1. (0001)-oriented Pt3Au2 surface [R-3m, no. 166], 11.6 Å thick film: r2SCAN E_vac − EF 5.97 eV